Calculated properties

formula & symmetry & case & method & remark & static dielectric constant κ \\
\hline
MgNbRuAl & #216 & - & DFT (PBEsol) & doubtful & 55.0 \\
NaAg2VS3Se & #8 & - & DFT (PBEsol) & doubtful & 5.4 \\
MgBeSi2P4 & I-4 & - & DFT (PBEsol) & doubtful & 11.4 \\
NaLiV2S4 & #164 & - & DFT (PBEsol) & doubtful & 16.8 \\
Sn3SiO8 & C222 & - & DFT (PBEsol) & - & 11.1 \\
AuScO2 & #166 & - & DFT (PBEsol) & - & 15.0 \\
Mg6SnO8 & #225 & - & DFT (PBEsol) & - & 10.0 \\
SrPdAs2O6 & #160 & - & DFT (PBEsol) & doubtful & 7.7 \\
scandium aluminate (ScAlO3) & #11 & - & GAM & - & 11.5 \\
ScAgMo2O8 & #164 & - & DFT (PBEsol) & - & 11.1 \\
Fr3HI2 & #164 & - & DFT (PBEsol) & - & 7.7 \\
ordered AlSb0.875As0.125 & #42 & - & DFT (PBEsol) & doubtful & 13.2 \\
CsNa2Cl3 & P-3m1 & - & DFT (PBEsol) & - & 6.5 \\
Cd2HfZrN4 & #10 & - & DFT (PBEsol) & - & 68.9 \\
UBi2O6 & #164 & +1% (0001) biaxial strain & r2SCAN meta-GGA & - & 47.3 \\
Ba2GaTaO6 & #225 & - & DFT (PBEsol) & - & 27.3 \\